First-principles data

- isolated neutral Rb–Pb atom pair, lowest state found, E(AB) − E(A) − E(B): scalar-relativistic ωB97M-V (remark: not checked against measurements) interaction energy ΔE_int at 0.35 Å 10322.3 eV, interaction energy ΔE_int at 0.4 Å 7130.1 eV, interaction energy ΔE_int at 0.45 Å 5016.6 eV, interaction energy ΔE_int at 0.5 Å 3580.7 eV, interaction energy ΔE_int at 0.6 Å 1959.6 eV, interaction energy ΔE_int at 0.7 Å 1156.3 eV
- LuCuSb2 (P4/nmm), r2SCAN-relaxed structure: HSE06 ρ₀λ product along a (constant mean free path approximation) 14.5 ×10⁻¹⁶ Ω m², (ρ₀λ)_c, constant mean free path 41.9 ×10⁻¹⁶ Ω m², constant-mean-free-path ρλ (harmonic mean over the three principal axes) 18.5 ×10⁻¹⁶ Ω m²
- Si2H6(ads) on a-SiO2, Si-CH3 site density 4.1 /nm², molecular adsorbate, areal density 0.69 nm⁻²: r2SCAN+rVV10 (remark: not checked against measurements; one small patch, and a learned potential made the glass) Ead (negative values indicate attraction to the surface) -0.41 eV
- aluminum at the coincidence interface joining Ir(111) to bcc Ta(110), Γ = 1/0.77 atoms/nm², 6:5 interface supercell, twisted by 19.5°, Ta lattice strained 0.8% and -1.3%: PBEsol (remark: the same calculation in r2SCAN missed its lab check; an idealized interface, with no sites tried inside the Ta; the conductor would break within itself first) Rice-Wang embrittlement energy per solute atom, signed negative for embrittlers and positive for cohesion enhancers, solute ending up on the Ir fracture surface -0.42 eV
- tricarbonyl(2,3-dimethylbutadiene)ruthenium adsorbed on bare Mo(110), molecular adsorbate, areal density 0.89 nm⁻²: vdW-DF2 (remark: at best metastable, as a reacted form is lower in r2SCAN+rVV10) min. d(C–Mo), adsorbate C to surface Mo 2.17 angstrom
- hydroxylated w-ZnO(0001) with 5.6 bridging OH nm⁻², reaction SiMe3(NMe2) → SiMe3* + NMe2* (SiMe3(NMe2) = (dimethylamino)trimethylsilane), A = 1.08 nm² per cell: optB88-vdW//r2SCAN+rVV10 (remark: r2SCAN+rVV10 missed its lab check on barriers; the polar slab has an unscreened field; the saddle may be that of another motion) apparent activation energy relative to the separated reactants -0.34 eV
- amorphous Ga2O3 (a-Ga2O3), O atom (of a hydroxyl; neighbours Ga at 1.86 Å (which has 5 O), Ga at 1.95 Å (5 O); H at 0.970 Å; 0.97 Å from the defect) at interstitial H (charge +1; as a hydroxyl; nearest metals Ga at 2.3 Å, Ga at 2.3 Å, Ga at 2.8 Å, Ga at 2.8 Å and Ga at 3.2 Å): r2SCAN with half a core hole (remark: such values missed their lab check; a learned potential made the glass) O K-edge XAS onset shift vs. the same atom in the defect-free structure 3.05 eV, shift of the intensity-weighted mean energy of the O K-edge absorption vs. the same atom with the defect absent 1.52 eV
- N on O's site in amorphous In-Ga-Zn oxide (In:Ga:Zn = 4:2:3), at an O site originally bonded to In at 2.05 Å, In at 2.10 Å, In at 2.11 Å: HSE06 (relaxed in HSE06) (remark: a learned potential made the glass; not checked against measurements, and a related check on crystals missed; one site in one model) trap depth Ec − Et (1+/0) 1.11 eV, trap depth Ec − Et (0/1-) 0.18 eV, trap level Et − Ev (1+/1-) 1.74 eV, trap level Et − Ev (1+/0) 1.27 eV, trap level Et − Ev (0/1-) 2.21 eV
- CuAl2 (I4/mcm), hafnium-for-aluminum substitution (Hf_Al), rich conditions defined by equilibrium with the elemental solids or by vacancy formation energies falling to zero, other intermetallic or compound phases disregarded: r²SCAN (remark: not checked against measurements) defect formation energy of dissolved Hf, Cu-rich chemical potentials, bulk Hf reference -0.67 eV, defect formation energy of dissolved Hf, Al-rich chemical potentials, bulk Hf reference -0.42 eV
- a regular Zn-O bond near the interface of amorphous Al2O3 on amorphous In3GaZn2O8, 0.6 Å into the amorphous In3GaZn2O8 from interface 2, total charge 0, reaction: Zn-O + H2 → Zn-H + H-O: r2SCAN+rVV10 + transition-state theory with a kT/h prefactor (remark: one path at one site in one model; may include a change elsewhere in the stack; not checked against measurements) log10 of the backward rate constant in s⁻¹, including ZPE correction, at 125 °C 0.7, log10 of the backward rate constant in s⁻¹, including ZPE correction, at 400 °C 5.9
- non-crystalline Al3O3N, reaction Al-O + H2O → Al-OH + H-O of one molecule with one Al-O bond, cleavage of one typical 1.79 Å bond between the attacked Al (bonded to 2 O, 2 N) and O (bonded to 3 Al, at 89° and 131° to the cleaved bond): r2SCAN+rVV10 (remark: barely checked against measurements; a learned potential made the glass; other bonds change too; probably about 0.2 eV too low, to judge by coupled cluster on molecules; the search is unsure in glasses with a metal; includes the molecule's move from another atom, where it may react more easily; the attacked bond doesn't fully break) activation energy relative to the molecule's lowest-energy state next to the bond 0.63 eV
- Si2N2O (Cmc21), B on Si's site next to a vacancy of N, charge -1, spin 1/2, about C1 symmetry, nucleus: Si with 1 O at 1.64 Å and 3 N at 1.71 to 1.75 Å, 4.84 Å from the atom with the most spin: r2SCAN on HSE06 geometries (remark: this charge is never the stable one) Voronoi spin population of the atom 0.011 electrons
- alpha-Al2O3 (R-3c), pair made of an interstitial hydrogen atom and the oxygen vacancy (H_i–V_O), charge +1, C2 symmetry, local vibrational mode: the 2nd highest of 3: r²SCAN (remark: the H fills the vacancy) fractional contribution of the defect's hydrogen atom to the kinetic energy of the mode 0.93, vibration angle of the defect's H atom with respect to the c-axis 90 degrees
- hydroxylated m-ZrO2(-111) with 4.5 bridging OH/nm², 3-hexyne adsorbed, A = 1.33 nm² per cell: transition-state theory on ωB97M-V//r2SCAN+rVV10 (remark: not checked against measurements) Arrhenius activation energy for molecular desorption (250 °C) 0.76 eV, base-10 logarithm of the rate constant for desorption of the intact molecule in s⁻¹ at 150 °C 8.0, base-10 logarithm of the rate constant for desorption of the intact molecule in s⁻¹ at 250 °C 9.8, base-10 logarithm of the rate constant for desorption of the intact molecule in s⁻¹ at 350 °C 10.9, base-10 logarithm of the rate constant for desorption of the intact molecule in s⁻¹ at 450 °C 11.7
- amorphous In-Ga-Zn oxide (In:Ga:Zn = 5:1:3), In atom (bonded to 6 O; 3.62 Å from the defect) at interstitial H (charge +1; as a hydroxyl; nearest metals Zn at 2.3 Å, Zn at 2.6 Å, In at 2.6 Å, In at 2.6 Å and Ga at 2.8 Å): r²SCAN (remark: such values missed their lab check, which had only other elements; a learned potential made the glass) QCC C_Q for In-115 160 MHz, asymmetry ηQ of the quadrupole coupling tensor 0.40
- amorphous InGaZnO4 (cooled at 3 K/ps), O atom (bonded to 1 In, 1 Ga and 1 Zn; 3.88 Å from the defect) at an O vacancy holding one H (charge +1; as H on metal; the missing O was bonded to 3 In; nearest metals In at 1.9 Å, In at 2.2 Å, In at 2.3 Å, Ga at 2.9 Å and Ga at 3.5 Å): LAK on r2SCAN geometries (remark: such values missed their lab check; a learned potential made the glass) electric quadrupole coupling constant C_Q of the O-17 nucleus -4.55 MHz
- Re adatom on a free-standing 1T-SnS2 monolayer with a nearest-neighbour S divacancy across the layer, one vacancy in the top and one in the bottom face, as adsorbed, periodic sheet model with 46 atoms: HSE06+rVV10 on r2SCAN+rVV10 geometries top filled electronic level, measured from the vacuum level on the side where the atom sits -6.27 eV, LUMO energy relative to the vacuum level on the atom's side -5.04 eV
- Ru (P63/mmc), step along [0001] on the (10-10) surface, unreconstructed, terrace ending in a close pair of planes, one layer high, from the vicinal (6-1-50) surface with terraces 14.8 Å wide, lowest-energy edge termination in PBEsol, whose least coordinated atom is Ru with 7 neighbours, mean over the Ru atoms with 10 neighbours within 3.15 Å: PBEsol outward displacement from the bulk position normal to the vicinal surface -0.01 angstrom, average relative bond-length change Δd/d_bulk -0.7 %, centre of the occupied d band (εd − EF) -3.05 eV
- a single Rh adatom at an A step (with a square microfacet), with Al in every second site of its edge, of Rh(111): PBEsol (remark: the added element's arrangement is assumed) distance to the nearest Rh atom at the step's foot 2.51 angstrom, adatom Bader charge at the step's foot -0.36 e, magnitude of the Hirshfeld spin moment at the step's foot 0.00 μ_B
- dissociation step Mo(HCl)NCl2(ad) → MoNCl2(ad) + HCl(ad) on β-Mo2N(001) with mixed Mo/N termination: r2SCAN+rVV10//rev-vdW-DF2 (remark: the same calculation in rev-vdW-DF2 missed its lab check; a bond is so stretched that an adsorbate may be little more than its pieces) forward activation barrier from the adsorbed reactant 0.11 eV
- hexagonal GaN, pair made of the gallium vacancy and an arsenic-for-nitrogen substitution (V_Ga–As_N), charge -2, spin 1/2, about Cs symmetry, nucleus: N with 3 Ga at 1.87 to 1.88 Å, 2.77 Å from the atom with the most spin, mean of 3 alike: PBEsol on HSE06 geometries ¹⁴N isotropic hyperfine coupling constant 18.1 MHz, b(¹⁴N) in A∥ = a + 2b 5.68 MHz, CQ(¹⁴N) -1.50 MHz, Voronoi spin population of the atom 0.122 electrons
- Pca2₁ HfO2, epitaxially strained to the (101) plane of the polar phase at +1% biaxial strain, in its own lowest-energy orientation: PBEsol (remark: not checked against measurements) relative energy with respect to the ferroelectric Pca2_1 film -0.2 meV per formula unit
- gas-phase dissociation ZnCl(OiPr)⁻ → Zn(OiPr)⁻ + Cl: ωB97M-V//ωB97X-D3(BJ) (remark: not checked against measurements) dissociation energy (T = 0 K) 3.55 eV
- monoclinic (P21/c) Hf0.5Zr0.5O2 with Al on 12.5% of the cation sites and compensating vacancies on 3.12% of the O sites, clamped to the polar phase's (001) plane at 0% biaxial strain, in its own lowest orientation, one quasi-random Hf14Zr14Al4O62 cell: r2SCAN+rVV10 ECN of Al 5.4, average first-shell bond length of Al 1.918 angstrom, ECN of Hf 6.4, average first-shell bond length of Hf 2.111 angstrom, ECN of Zr 6.5, average first-shell bond length of Zr 2.129 angstrom